Calculated properties

- Au5Zn5Al2 (R-3m): r2SCAN mean Bader charge (Au) -1.23 e, mean Bader charge (Zn) 0.50 e, mean Bader charge (Al) 1.82 e
- Al2(Se2O5)(SeO3)2 (Pc): HSE06 computed least direct gap 4.73 eV, computed band gap with spin-orbit coupling 4.70 eV